DFT results

We ran optB88-vdW on TiPdSi [P-62m] and found that its electronic density of states near the Fermi level (within about 0.2 eV) is 0.572 states/eV per atom and its energy relative to the Pnma phase is 31.06 meV per atom. When monoclinic Ru2CuAl6 [C2/m] (P = 2.5 GPa) is calculated with r2SCAN, the electronic density of states near the Fermi level (within about 0.2 eV) is 0.185 states/eV per atom.